DFT results

r²SCAN+rVV10 run on I4₁md NbAs(103)/Pnma ZrGe(001) stack finished: work of separation = 1.93 J/m², shortest distance across = 2.40 Å, contact potential = 1.15 eV
r²SCAN+rVV10 run on I4̄2d CdSnP₂(101)/P6₃/mmc WSe₂(0001) stack finished: work of separation = 0.376 J/m², shortest distance across = 2.97 Å, interface dipole = 0.275 eV